Within a mean-field microkinetic model on optB88-vdW//rev-vdW-DF2 (worse than guessing on published processes), thermal atomic layer deposition of iridium on the Ir(211) surface from Ir(EtCp)(chd) followed by H<sub>2</sub>O (doses: 10 Pa for 2 s then 100 Pa for 10 s, with 5 s purges, chd: 1,3-cyclohexadiene) (remark: this model missed its lab check; every site acts as a step edge in the model; the precursor already loosens a ligand as it lands; the model has no sink for the precursor's carbon, so any that stays limits growth; unlimited, CVD-like growth from an endless supply of gas, with solid C favoured; not yet steady) is found to have a net Ir atom uptake per ALD cycle at 100 °C of 11 atoms/nm².
gaseous CrF4 (name: chromium tetrafluoride) was studied in binary-encounter-Bethe (BEB) theory on G0W0 levels//ωB97X-D3(BJ) (remark: not checked against measurements), where its electron-impact total ionization cross section (TICS) at 15 eV equals 0.0555 Å², its electron-impact total ionization cross section (TICS) at 20 eV equals 1.01 Å², its electron-impact total ionization cross section (TICS) at 30 eV equals 3.36 Å², its electron-impact total ionization cross section (TICS) at 50 eV equals 5.95 Å², its electron-impact total ionization cross section (TICS) at 70 eV equals 7.12 Å² and its electron-impact total ionization cross section (TICS) at 100 eV equals 7.77 Å².